{"compound": "otherwise H-covered Si(110)", "system": "reaction AsH3(g) → AsH2* + H* (dissociative adsorption) at two bonded surface atoms (bare Si and bare Si), 1.25 nm² cell", "method": "transition-state theory on HSE06-D3(BJ)//r²SCAN+rVV10 with a CCSD(T) cluster correction", "remark": "r2SCAN+rVV10 missed its lab check on barriers", "log10 k (s⁻¹) for barrier crossing from the adsorbed state, 800 °C": 10.4, "log10 k (s⁻¹) for barrier crossing from the adsorbed state, 1000 °C": 10.9}
{"compound": "otherwise H-covered Si(001)-2×1", "system": "reaction SiH3CH3(g) → SiH2CH3* + H* (dissociative adsorption) at the two atoms of one dimer (bare Ge and bare Ge), 2.36 nm² cell", "method": "transition-state theory on ωB97M-V//r²SCAN+rVV10", "remark": "r2SCAN+rVV10 missed its lab check on barriers", "log10 k (s⁻¹) for barrier crossing from the adsorbed state, 800 °C": 9.0, "log10 k (s⁻¹) for barrier crossing from the adsorbed state, 1000 °C": 9.5}
{"compound": "low-cristobalite SiO2(101) with 4.9 single silanol groups per square nanometre", "system": "reaction Mg-O-H* + HfCl4 → Mg-O-HfCl3* + HCl (next cycle's ligand exchange; following O-H* + MgCp2 → O-Mg(C5H5)* + CpH and then O-Mg(C5H5)* + H2O → O-Mg(OH)* + CpH; the grafted Mg is bonded to two O and one OH of the surface), surface cell area 1.63 nm²", "method": "transition-state theory on HSE06-D3(BJ)//r²SCAN+rVV10", "remark": "r2SCAN+rVV10 missed its lab check on barriers; other bonds change too; the products lie above the transition state; the reference surface relaxed to a lower form", "log10 k (s⁻¹) for barrier crossing from the adsorbed state, 100 °C": -11.1, "log10 k (s⁻¹) for barrier crossing from the adsorbed state, 200 °C": -5.9, "log10 k (s⁻¹) for barrier crossing from the adsorbed state, 300 °C": -2.5, "log10 k (s⁻¹) for barrier crossing from the adsorbed state, 400 °C": -0.1}
{"compound": "otherwise H-passivated Ge(001)-2×1 surface", "system": "reaction CH3* + H* → CH4(g) (recombinative desorption) at the two atoms of one dimer (Ge-CH3 and Ge-H), surface cell area 2.56 nm²", "method": "transition-state theory on r²SCAN+rVV10", "remark": "this method missed its lab check on barriers", "common logarithm of the reaction rate constant over the barrier (s⁻¹) at T = 300 °C": -6.9, "common logarithm of the reaction rate constant over the barrier (s⁻¹) at T = 400 °C": -3.8, "common logarithm of the reaction rate constant over the barrier (s⁻¹) at T = 500 °C": -1.5}
{"compound": "Nb(110) with 0.8 F per nm² on its terrace", "system": "etch step *NbO + *F → NbOF(g) (the Nb is an adatom, and takes F from the terrace), 1.23 nm² cell", "method": "transition-state theory on rev-vdW-DF2//r²SCAN+rVV10", "remark": "not checked against measurements; its electronic state is in doubt; the products lie above the transition state", "log10(k [s⁻¹]) of the activated step at 25 °C": 0.5, "log10(k [s⁻¹]) of the activated step at 250 °C": 5.9, "log10(k [s⁻¹]) of the activated step at 600 °C": 8.7}
{"compound": "hydroxylated monoclinic HfO2(-111), with 2.3 terminal OH and 2.3 bridging OH per nm²", "system": "reaction O-H* + AlMe2(OiPr) → O-AlMe(OiPr)* + CH4 (first ligand exchange), 1.31 nm² surface cell", "method": "transition-state theory on HSE06-D3(BJ)//r²SCAN+rVV10", "remark": "r2SCAN+rVV10 missed its lab check on barriers", "log10 k for the surface reaction of the adsorbed reactant (k in s⁻¹, 100 °C)": 5.3, "log10 k for the surface reaction of the adsorbed reactant (k in s⁻¹, 200 °C)": 6.9, "log10 k for the surface reaction of the adsorbed reactant (k in s⁻¹, 300 °C)": 8.0, "log10 k for the surface reaction of the adsorbed reactant (k in s⁻¹, 400 °C)": 8.8}
{"compound": "otherwise clean GaAs(111)A-2×2", "system": "reaction C2H5* → H* + C2H4(g) (β-hydride elimination; the group's β H atom goes to a surface Ga atom that is two bonds from its site) at two bonded surface atoms (Ga-C2H5 and bare As), surface cell area 1.66 nm²", "method": "transition-state theory on RPBE//r²SCAN+rVV10", "remark": "not checked against measurements", "common logarithm of the reaction rate constant over the barrier (s⁻¹) at T = 400 °C": 0.8, "common logarithm of the reaction rate constant over the barrier (s⁻¹) at T = 550 °C": 3.0, "common logarithm of the reaction rate constant over the barrier (s⁻¹) at T = 700 °C": 4.6}
{"compound": "4H-SiC(0001), with one OH on each top Si atom", "system": "reaction O-H* + HfCl4 → O-HfCl3* + HCl (first ligand exchange), surface cell area 0.98 nm²", "method": "transition-state theory on ωB97M-V//r²SCAN+rVV10", "remark": "r2SCAN+rVV10 missed its lab check on barriers; on the hexagonally stacked one of this polytype's two terraces", "log10 k (s⁻¹) for barrier crossing from the adsorbed state, 100 °C": 8.1, "log10 k (s⁻¹) for barrier crossing from the adsorbed state, 200 °C": 9.0, "log10 k (s⁻¹) for barrier crossing from the adsorbed state, 300 °C": 9.6, "log10 k (s⁻¹) for barrier crossing from the adsorbed state, 400 °C": 10.1}